Simulation summary

m-HfO2, F_i–Ti_Hf center, most stable configuration of each charge state by HSE06 (remark: not checked against measurements) => V_rel (q = -2, EF = VBM) 1.1 Å³, ΔV_rel (q = -2, EF = EC) 1.0 Å³